baddeleyite-type HfO2, hafnium-site niobium next to hafnium-site lanthanum, charge 0, atom: Nb with 7 O at 1.87 to 2.24 Å, part of the defect by r²SCAN ΔSCF (remark: such values missed their lab check, which had only other elements) → Nb 3d XPS chemical shift vs. Nb on the Hf site (q = +1) -0.34 eV, initial-state contribution to the Nb 3d core-level shift relative to substitutional Nb on the Hf site in charge state +1 -0.37 eV, Nb 3d XPS shift due to final-state effects (referenced to niobium substituting for hafnium in the +1 charge state) 0.03 eV